## zinc-blende ZnS (F-43m, #216), -1% (001) biaxial strain
DFT-PBE results
softest optical mode frequency at q = 0 (negative if unstable): 277.6 cm-1

## rhombohedral InGa2AlO6 (R3, #146)
mBJ results
average electron effective mass: 0.33 m_e

## rhombohedral Li2ZrTeO6 (R3, #146)
SevenNet-l3i5 (machine-learned potential) results
E_f: -2.08 eV atom⁻¹

## tetragonal Bi2O2Te (I4/mmm, #139)
r2SCAN+D4 results
volume: 20.1 A^3/atom

## In2GaAs3 (I-4m2), on the lattice of In2GaP3
PBEsol+D3 results
calculated minimum direct band gap: 0.568 eV

## cubic BaPb3 (Pm-3m, #221)
DFT-PBEsol results
E_f: -0.41 eV atom⁻¹
measured: BaPb3 (R-3m): formation enthalpy -42 kcal/mol (298 K)

## tetragonal SnPbGe2 (P-4m2, #115), uniaxial strain ∥ [001]: -3%
DFT (LDA) results
remark: doubtful: it includes the strain energy of another functional's geometry
E_strain: 1.993 meV per atom

## TiNb2N3 (C2/m), +1.5% biaxial strain in the (001) plane
DFT-PBEsol results
volume: 10.3 A^3/atom